Computed values

We ran BEEF-vdW on rescaled rev-vdW-DF2 geometries on substitutional Ga at a site 0.7 Å below the Ru(101̄0) surface (remark: the same calculation in rev-vdW-DF2 missed its lab check on pure metals) and found that its reaction energy of Ga-for-Ru substitution by GaH₃ gas, with 3/2 H₂(g) and solid Ru as by-products is -2.57 eV and its seg. energy (ref. like site at depth 4.6 Å, negative favors this site) is -1.16 eV.
We ran BEEF-vdW on rescaled rev-vdW-DF2 geometries on I in place of one Ir atom 1.8 Å below the Ir(100) surface (I relaxes off the site) (remark: the same calculation in rev-vdW-DF2 missed its lab check on pure metals; the real surface reconstructs, unlike this one; metastable, as the impurity lies over 1 eV lower away from the site) and found that its I_Ir defect formation energy with chemical potentials fixed by gas-phase HI minus ½ H₂ for I and the elemental solid for Ir is 3.69 eV and its seg. energy (ref. like site at depth 3.8 Å, negative favors this site) is -0.78 eV.
When Nb_Si in TiSi₂(111) (C54 phase, Si termination, depth 4.4 Å) (lattice constants ordered a < b < c) is calculated with r²SCAN+rVV10 on rescaled rev-vdW-DF2 geometries (remark: the same calculation in rev-vdW-DF2 missed its lab check on pure metals; the clean surface is partly reconstructed), the substitutional energy of Nb at the Si site (μ_Nb and μ_Si from the pure solids) is 1.45 eV.
When Al substituting for one Ni atom at a depth of 0.5 Å in Ni/Si-terminated NiSi(111) (axes chosen so that b < a < c) is calculated with r²SCAN+rVV10 on rescaled rev-vdW-DF2 geometries (remark: the same calculation in rev-vdW-DF2 missed its lab check on pure metals), the reaction energy for substituting Al for Ni, consuming solid Al and forming ferromagnetic solid Ni is 0.34 eV and the seg. energy (ref. like site at depth 4.0 Å, negative favors this site) is -1.69 eV.